interstitial H near the interface of pseudomorphic Si0.75Ge0.25 on Si(001), 4.1 Å into the Si from interface 1, bonded to 2 Si at charge +1, bonded to 1 Si at charge -1; HSE06 (remark: one site in one model; a metastable level; this method missed its lab check; includes rebonding); Franck–Condon (vertical) charge transition level, -1 → 0, above the Si0.75Ge0.25 valence band edge 0.06 eV; lattice relaxation energy following the vertical -1 → 0 transition 0.33 eV; offset ΔQ of the potential energy minima in the configuration coordinate diagram, 0/-1 5.2 amu^½ Å